Calculated properties

1. ordered TlSbSe0.5S1.5 (P-1): G0W0@r2SCAN (with r2SCAN's spin-orbit coupling added) minimum vertical band gap from one-shot GW with spin-orbit coupling 0.87 eV, calculated energy of the minimum direct gap above Eg in G₀W₀ with SO coupling 0.07 eV
2. MgAlSiN3 (Cc): G0W0@r2SCAN minimum vertical band gap from one-shot GW with spin-orbit coupling 6.59 eV, calculated energy of the minimum direct gap above Eg in G₀W₀ with SO coupling 0.30 eV
3. Fr4HgSb2 (R-3m): G0W0@r2SCAN (with r2SCAN's spin-orbit coupling added) minimum vertical band gap from one-shot GW with spin-orbit coupling 1.35 eV, calculated energy of the minimum direct gap above Eg in G₀W₀ with SO coupling 0.09 eV
4. Pb5Se4Cl2 (C2/m): G0W0@r2SCAN (with r2SCAN's spin-orbit coupling added) minimum vertical band gap from one-shot GW with spin-orbit coupling 1.06 eV, calculated energy of the minimum direct gap above Eg in G₀W₀ with SO coupling 0.00 eV
5. YSAG (yttrium scandium aluminum garnet): G0W0@r2SCAN (with r2SCAN's spin-orbit coupling added) minimum vertical band gap from one-shot GW with spin-orbit coupling 7.05 eV, calculated energy of the minimum direct gap above Eg in G₀W₀ with SO coupling 0.00 eV
6. TlInO2(OH)2 (Pm): G0W0@r2SCAN (with r2SCAN's spin-orbit coupling added) minimum vertical band gap from one-shot GW with spin-orbit coupling 2.36 eV, calculated energy of the minimum direct gap above Eg in G₀W₀ with SO coupling 0.00 eV
7. bismuth vanadate (P21/m): G0W0@r2SCAN (with r2SCAN's spin-orbit coupling added) minimum vertical band gap from one-shot GW with spin-orbit coupling 2.53 eV, calculated energy of the minimum direct gap above Eg in G₀W₀ with SO coupling 0.36 eV
8. Ge2SeS (P21/m): G0W0@r2SCAN (with r2SCAN's spin-orbit coupling added) minimum vertical band gap from one-shot GW with spin-orbit coupling 1.71 eV, calculated energy of the minimum direct gap above Eg in G₀W₀ with SO coupling 0.00 eV